With DFT-r2SCAN, we obtain for sodium copper silver phosphide (Na$_4$CuAgP$_2$) in C2/m an electron DOS mass m$_{de}$ of 0.49 m₀, an effective density of states for electrons at T = 300 K of 8.5e+18 cm^-3, an energy distance from the lowest conduction band to the next of 0.10 eV, a hole mass of 0.73 m₀, a hole DOS mass m$_{dh}$ of 0.98 m₀ and a N$_v$ at 300 K of 2.4e+19 cm^-3.